Calculated properties

## Tl4SiCS6 (space group P-1, #2)
evGW0 from r2SCAN results
smallest direct gap from eigenvalue self-consistent GW0: 2.85 eV

## V6O13 (space group C2/m)
r2SCAN results
crystal density: 3.95 g cm⁻³
E_hull (compound itself excluded from the hull): -11 meV atom⁻¹
cohesive energy per atom: 6.01 eV atom⁻¹
total DOS at the Fermi energy: 0.23 per eV per atom
experimental value: density 3.91 g/cm³

## Li17MnN6 (space group Pmmm), element: Mn
r2SCAN+U+V (U and V by linear response) results
maximum atomic moment m_max within r²SCAN+U+V: 3.58 μ_B

## HfReSi(11-21) surface (space group P-62m, #189)
r2SCAN results
E_surf: 2.72 J/m^2

## ZrIn2 (space group I41/amd)
r2SCAN results
atomic volume: 22.1 Å³ per atom

## CuAlTa4Te4 (space group P422, #89)
r2SCAN+rVV10 results
weighted surface energy γ̄ (Wulff shape): 0.34 J/m^2
fractional area of the dominant set of symmetry-equivalent faces on the Wulff polyhedron: 86 %
flatness of the Wulff polyhedron: 1
elongation of the equilibrium morphology: 4.54
degree of sphericity of the equilibrium crystal habit: 0.68
formation energy ΔE_f for a 5 nm crystallite: -0.230 eV atom⁻¹

## NaTa2In (space group P4/nmm, #129)
r2SCAN+rVV10 results
crystal density: 9.40 g cm⁻³
E_hull (compound itself excluded from the hull): 168 meV atom⁻¹
cohesive energy per atom: 5.07 eV atom⁻¹
total DOS at the Fermi energy: 0.73 per eV per atom

## Zr3SnO7 (space group Pmmn, #59)
r2SCAN results
atomic volume: 12.4 Å³ per atom

## RhNbO4 (space group Cmmm, #65)
r2SCAN results
crystal density: 6.45 g cm⁻³
E_hull (compound itself excluded from the hull): 51 meV atom⁻¹
cohesive energy per atom: 5.90 eV atom⁻¹

## KSrTiTaN4 (space group P4/nmm, #129)
HSE06 results
calculated band gap: 0.00 eV

## BeGaAsTe (space group R3m, #160)
r2SCAN+rVV10 results
crystal density: 5.19 g cm⁻³
E_hull (compound itself excluded from the hull): 14 meV atom⁻¹
cohesive energy per atom: 3.56 eV atom⁻¹

## Lu3MgAs3Te (space group P4/nmm, #129)
r2SCAN+rVV10 results
enthalpy of formation: -1.51 eV atom⁻¹

## Tl3SbTe3 (space group P2_13, #198)
r2SCAN+rVV10 results
enthalpy of formation: -0.28 eV atom⁻¹

## MgHfO3 (space group Pna2_1, #33)
r2SCAN results
atomic volume: 11.0 Å³ per atom

## Bi3Sb5O12 (space group I-43m, #217)
r2SCAN+rVV10 results
net spin moment: 0.00 μB per atom

## Na2(NH3)2Te (space group C2/m)
vdW-DF3-opt2 results
crystal density: 2.14 g cm⁻³
E_hull (compound itself excluded from the hull): 19 meV atom⁻¹